compound  space group  theory  result
ZrTi2NiPd3As4  Pm  r²SCAN  average partial charge on zirconium by Bader partitioning 1.64 e; average partial charge on titanium by Bader partitioning 1.47 e; average partial charge on nickel by Bader partitioning -0.15 e; average partial charge on palladium by Bader partitioning -0.44 e; average partial charge on arsenic by Bader partitioning -0.78 e
CaAuF4  I4/mcm  r²SCAN  Ca-site Vzz 1.78 ×10²¹ V/m²; electric field gradient asymmetry η at the calcium nucleus 0.00; magnitude of CQ(Ca) 1.76 MHz; maximum calcium nuclear quadrupole resonance (NQR) frequency 0.377 MHz; F-site Vzz 11.0 ×10²¹ V/m²; electric field gradient asymmetry η at the fluorine nucleus 0.27
C5H11IN2OS  P-1  r2SCAN+rVV10  computed band gap Eg 3.7 eV
C16H20MnN8O6  P-1  r2SCAN+rVV10  effective electron mass along a direction 3° from [010] 1.7 mₑ; electron effective mass me* at 19° to [10−1] 6.6 mₑ; electron effective mass me* at 29° to [101] 20 mₑ
Sr2ZnRuO6  C2/m  HSE  computed band gap Eg 0.6 eV
Ca4Cu3Ag  Pmm2  r²SCAN  average QTAIM atomic volume of Ca 16.3 Å^3; average QTAIM atomic volume of Cu 31.4 Å^3; average QTAIM atomic volume of Ag 36.1 Å^3
Co2SbP  Pmmn  r²SCAN  volume 14 Å³ per atom
ScInF4  C2/c  r²SCAN  formation energy -3.4 eV/atom